Calculated properties

r2SCAN run on YZr2F11 (Ibam) finished: average QTAIM charge of Y = 2.47 e, average QTAIM charge of Zr = 2.93 e, average QTAIM charge of F = -0.76 e
r2SCAN run on Ca2Pt3AgSi4 (P-4m2) finished: average QTAIM charge of Ca = 1.43 e, average QTAIM charge of Pt = -1.82 e, average QTAIM charge of Ag = -0.34 e, average QTAIM charge of Si = 0.74 e
r2SCAN run on orthorhombic Fe4Rh3Ir intermetallic (Pmmm) finished: average QTAIM charge of Fe = 0.71 e, average QTAIM charge of Rh = -0.63 e, average QTAIM charge of Ir = -0.97 e
r2SCAN run on monoclinic Gd2GeO5 (P21/c) finished: average QTAIM charge of Gd = 2.20 e, average QTAIM charge of Ge = 2.43 e, average QTAIM charge of O = -1.36 e